At the r²SCAN shifted to the HSE06 gap level, LiHo3Ge2O8F2 in C2/c shows a refractive index at 589 nm (at 17° from a) of 1.78, a refractive index at 589 nm (along b) of 1.80 and a refractive index at 589 nm (at 23° from c) of 1.81.
According to r²SCAN+rVV10, RbHgUCl6 in P-31c has a band centre from the valence band top (filled shells, U 5f) of -1.98 eV, an electrons per atom (filled shells, Cl 3p) of 5.3 and a band centre from the valence band top (filled shells, Cl 3p) of -3.15 eV.
According to r²SCAN+rVV10, ReBr2Cl2 in C2/m has a calculated least direct gap of 1.29 eV and a calculated band gap with spin-orbit coupling of 1.01 eV.
According to r²SCAN+rVV10 shifted to the HSE06 gap, C8H5ClN4 in P-1 has a refractive index at 589 nm (at 29° from a) of 1.53, a refractive index at 589 nm (at 35° from b) of 1.92 and a refractive index at 589 nm (at 15° from c) of 2.19.
At the r²SCAN level, CaO2 in C2/c shows a mean Bader charge (Ca) of 1.59 e and a mean Bader charge (O) of -0.80 e.
According to r²SCAN, MnMo2S4 in C2/m has a quadrupole coupling size (Mo) of 1.38 MHz and a highest NQR line (Mo) of 0.395 MHz.
At the r²SCAN level, ordered Ta0.5Nb0.5W3 in P4/mmm shows a calculated band gap with spin-orbit coupling of 0.00 eV.
According to r²SCAN, ScZr3Nb in P-1 has an interband ε2 (3 eV) of 16 and an interband ε2 (5 eV) of 7.8.
At the r²SCAN level, CeIrH3 in Cmcm shows a reflectance (450 nm) of 35 %, a reflectance (550 nm) of 41 %, a reflectance (633 nm) of 49 % and a reflectance (650 nm) of 50 %.
At the r²SCAN level, LaYAu2 in P4/mmm shows a volume of 24.9 Å³ per atom.
At the r²SCAN + SOC level, Tl(IO3)3 in R-3 shows a r2SCAN gap with the coupling of 2.67 eV.
According to r²SCAN+U+rVV10, TlMnGe2Br8 in P-1 has an energy of formation of -0.71 eV per atom.